First-principles data

crystal	space group	case	functional	remark	result
monoclinic UH8C14O6 (100) surface	C2/m	terminated by O over 4 H	r2SCAN+rVV10	-	displacement of surface oxygen atoms away from the middle of the slab 0.00 Å
AgZnInTe3	Cm	In vacancy	r2SCAN+rVV10 with HSE06 band edges	further charges may be stable	N_unpaired (q = -1) 0.00; N_unpaired (q = -2) 1; N_unpaired (q = -3) 0.00
Sr2CaBN3	P4/mmm	(101) surface, ending in half a plane of Ca over Sr, from the bulk band edges	r²SCAN	-	ionisation energy 2.29 eV
orthorhombic Y3GaO (010) surface	Cmcm	terminated by half a layer of O over Y	r²SCAN	-	displacement of surface oxygen atoms away from the middle of the slab -0.46 Å
MnIr6Al5	Cmmm	(010) surface, ending in Ir2Al2 over MnIr2Al	r²SCAN	-	local moment on the manganese atoms nearest the surface 3.54 μB
monoclinic C12H8FeN10 (100) surface	C2/m	terminated by H over H, C, C, CH, N and C, from the bulk band edges	HSE06	-	CBM depth below vacuum 1.25 eV
hexagonal Sr3SbBO3	P63/mmc	H in an interstitial position	HSE06	-	ε(1−/1+) − E_v 1.42 eV; E_c − ε(1−/1+) 1.50 eV
frankdicksonite (barium fluoride)	-	F vacancy, growth conditions giving the lowest defect formation energy	r2SCAN with HSE06 band edges	-	formation energy (E_F = E_g/2) -2.04 eV
c-indium oxide	-	Zn dopant on an In site complexed with a Ge dopant on an In site	r²SCAN	-	binding energy E_b ((Ge(In)-Zn(In))[1+] from Ge(In)[1+] + Zn(In)[0], positive means attraction) 0.15 eV; binding energy E_b ((Ge(In)-Zn(In))[0] from Ge(In)[1+] + Zn(In)[1−], positive means attraction) 0.48 eV
Ti3SnC	Cmcm	(010) surface, ending in Sn over 2 Ti	r²SCAN	-	displacement of surface tin atoms away from the middle of the slab 0.07 Å
HfO2	Pca21	Sc on Hf's site next to Ti on Hf's site	r²SCAN	some electrons of Sc_Hf–Ti_Hf(-6) may be the host's own; Sc_Hf–Ti_Hf(-6) may not be converged	metastable ε(6−/5−) − E_v 5.04 eV
triclinic V2Te2O7F2 (010) surface	P-1	terminated by O over F	r2SCAN+U+rVV10	-	γ_surf 0.33 J/m²
tetragonal Sc5NiPd4 (110) surface	P4/mmm	terminated by Sc5NiPd4 over Sc5NiPd4	r²SCAN	-	γ_surf 1.30 J/m²
Sr3ZnCoO6	C2/c	(001) surface, ending in O over Sr, from the bulk band edges	r2SCAN+U	-	CBM depth below vacuum 3.18 eV
In0.5Y0.5Te	Fm-3m	random solid solution	r2SCAN+rVV10	-	alloy formation energy relative to the end members -106.1 meV/atom; alloy interaction parameter -0.849 eV per shared site; ρ 5.84 g cm⁻³; volume in excess of the Vegard's law prediction 11.5 %
SnO2	-	Li migration by the interstitial mechanism, rutile, charge +1	CCSD(T) embedded in RPA+	this method missed its lab check	migration energy along the [0 0 1] direction 0.14 eV